Calculated properties

Q: What does HSE06 on r²SCAN geometries give for an H atom (neighbours Ga at 1.55 Å (which has 4 O); nearest O at 2.33 and 2.43 Å) at interstitial H (charge -1; as H on metal; nearest metals Ga at 1.5 Å, Zn at 2.6 Å, Ga at 3.0 Å, Ga at 3.0 Å and Ga at 3.1 Å) in amorphous InGaZnO_x (In/Ga/Zn molar ratio 1/3/2) (remark: such values missed their lab check, which had only other elements; a learned potential made the glass; usually not the lowest form at this charge)?
A: The C_Q(²H) is 0.077 MHz and the EFG asymmetry parameter η is 0.07.

Task: estimate the RPBE//rev-vdW-DF2 result for the reaction Al(hfac)I2* → AlI2* + hfac* on Al-terminated θ-CuAl2(001) (hfac: hexafluoroacetylacetonate) (remark: this method puts whole depositions too far uphill; an adsorbate has partly split; the surface itself rearranges).
Answer: ΔEr (each adsorbed species calculated separately) -0.18 eV

Q: What does rev-vdW-DF2 give for the reaction Ni(CO)4* → Ni(CO)3* + CO* on Al/Ni-terminated NiAl(110)?
A: The r(Ni···C) of the scissile bond in the transition structure is 1.95 Å, the absolute value of the transition-state imaginary frequency, frozen slab is 103 cm-1, the net charge on the adsorbate at the saddle point (Bader partitioning) is -1.00 e and the zero-point energy contribution to the forward activation barrier is -0.03 eV.

Q: What does r²SCAN+rVV10 give for the polar Pca2₁ phase of HfO2 with 3.12 cat.% Sr and compensating vacancies on 1.56% of O sites ((111) film, in-plane biaxial strain -1%, a single quasi-random Hf31SrO63 configuration)?
A: The effective coordination number of strontium is 6.3, the average first-shell bond length of Sr is 2.427 Å, the effective coordination number of hafnium is 6.7, the average first-shell bond length of Hf is 2.122 Å, the effective coordination number of oxygen is 3.4 and the average first-shell bond length of O is 2.123 Å.